First-principles data

Task: estimate the HSE06 hybrid DFT result for Y on Al's site next to a vacancy of N in wurtzite AlN [P63mc] (charge +2, spin 1/2, about Cs symmetry, nucleus: Al with 3 N at 1.82 to 1.85 Å, with the most spin, mean of 2 alike) (remark: the isotropic part lacks core polarization).
Answer: isotropic component of the aluminum-27 hyperfine interaction 63.7 MHz and axial part b of the aluminum-27 hyperfine interaction (A∥ = A_iso + 2b) 14.5 MHz

Q: What does HSE06 hybrid DFT give for interstitial Co in α-Al2O3 [R-3c] (charge +1, spin 1, about S6 symmetry, nucleus: Al with 6 O at 1.83 to 2.03 Å, 2.81 Å from the atom with the most spin, mean of 6 alike) (remark: the isotropic part lacks core polarization)?
A: The isotropic component of the aluminum-27 hyperfine interaction is -0.70 MHz and the axial part b of the aluminum-27 hyperfine interaction (A∥ = A_iso + 2b) is 0.85 MHz.